Computed values

r2SCAN on HSE06 geometries run on baddeleyite-type hafnia, Ba atom occupying a Hf lattice site complexed with a vacancy on the O sublattice, charge -1, spin 1/2, on the O site with 3 Hf at a mean 2.08 Å, about C1 symmetry, nucleus: Hf with 6 O at 2.07 to 2.19 Å, with the most spin finished: net spin on the atom (in its Voronoi cell) = 0.292 electrons
DFT (r2SCAN) run on Si (silicon), substitutional C dopant complexed with a substitutional Te dopant, lowest-energy configuration for each charge state finished: relaxation volume (charge +1, Fermi level at the valence band top) = -5.3 Å³, relaxation volume (charge +1, Fermi level at the conduction band bottom) = -8.1 Å³, slope of the formation energy with tensile biaxial strain in the (001) plane (charge +1, Fermi level at the valence band top) = 41 meV/%, slope of the formation energy with tensile strain under uniaxial stress along [110] (charge +1, Fermi level at the valence band top, minimum over orientations) = -37 meV/%, slope of the formation energy with tensile strain under uniaxial stress along [110] (charge +1, Fermi level at the valence band top, maximum over orientations) = 75 meV/%
hybrid DFT (HSE06) run on alpha-quartz silica, B atom occupying a Si lattice site complexed with a Ge atom occupying a Si lattice site, M_tot = 2 μ_B at q = +1, M_tot = 1 μ_B at q = 0, metastable state at q = 0 (remark: such energies were too low in their lab check) finished: vertical emission energy if radiative (electron capture at charge +1) = 6.14 eV, vertical photoionization energy (hole release from charge +1) = 1.69 eV
DFT (r2SCAN) run on 4H-silicon carbide in P63mc, No. 186, C antisite on the Si site complexed with a vanadium atom occupying a Si lattice site, 4H polytype, charge +1, Cs symmetry, local vibrational mode: the 4th highest of 6 found about its light atoms, mostly of atoms other than the defect's C, in a phonon gap (remark: the defect has a further local mode, which wasn't calculated) finished: share of the mode's kinetic energy (on a C 1.67 Å from the defect's C, the higher in share of 2 such) = 0.31, share of the mode's kinetic energy (on a C 1.67 Å from the defect's C, the lower in share of 2 such) = 0.14, share of the mode's kinetic energy (on a C 1.68 Å from the defect's C) = 0.12, share of the mode's kinetic energy (on a C 1.66 Å from the defect's C) = 0.08, share of the mode's kinetic energy (on a nearby C, the higher in share of 2 such) = 0.04, share of the mode's kinetic energy (on a nearby V) = 0.03
DD-r2SCAN run on alpha-aluminum oxide, Zn atom occupying an Al lattice site complexed with H at an interstitial site, M_tot = 0 μ_B at q = 0, M_tot = 1 μ_B at q = -1, metastable state at q = -1 (remark: one charge is never the lowest (negative U)) finished: mass-weighted displacement ΔQ between the charge states (0/-1) = 2.66 amu^½ Å, largest displacement of an atom between the charge states (0/-1) = 1.06 Å
PBEsol on r2SCAN+rVV10 geometries run on Pca2_1 ZrO2 (101) slab in vacuum (8 cation layers), c as polar axis, N and F replacing O on the (+) and (−) surfaces respectively, 1 each per 37 Å² cell (remark: not checked against measurements; the bare film is only metastable) finished: energy change from the bare film (per pair of charges put on the faces, taking up HF and NH3 and giving off H2O, negative if favorable) = -0.531 eV
r2SCAN ΔSCF run on α-quartz germania, Al atom occupying a Ge lattice site complexed with a vacancy on the O sublattice, charge +1, atom: Al with 4 O at 1.70 to 1.97 Å, part of the defect (remark: such values missed their lab check, which had only other elements) finished: core-level Al 2p binding-energy shift (relative to Al on Ge's site at charge -1) = 1.81 eV, initial-state part of the Al 2p shift (relative to Al on Ge's site at charge -1) = 1.79 eV, final-state (screening) part of the Al 2p shift (relative to Al on Ge's site at charge -1) = 0.02 eV
detailed balance with unit sticking on rev-vdW-DF2 run on cyclo[CH(CH3)CH2CH2CH2CH2]* on Rh(100) (remark: this method missed its lab check on binding energies) finished: log10 of the desorption rate constant in s⁻¹ (200 °C) = 8.2, log10 of the desorption rate constant in s⁻¹ (300 °C) = 9.6, log10 of the desorption rate constant in s⁻¹ (400 °C) = 10.6
PBE0-D3(BJ)/SMD//B3LYP-D4 run on the aqueous cleavage of the Ti-N bond of Ti(OOH)(OH)2-NHTi(OH)3 (a cluster model of titanium nitride in peroxide) by OH⁻, 3 further explicit waters, etchant at 1 mol/L, hydrolysis (remark: this method missed its lab check; the metal has fewer neighbors than in many solids, so may react far more easily than its film; the metal may hold too few waters; ωB97M-V's barriers on metals are below measured ones; forms with a further bridge, which can be much lower, were left out) finished: Gibbs energy barrier at 25 °C (largest rise from the reactants or any minimum reached first) = 13.4 kJ/mol, log10 of the Eyring rate per bond in s⁻¹ (25 °C, 1 mol/L of etchant) = 10.4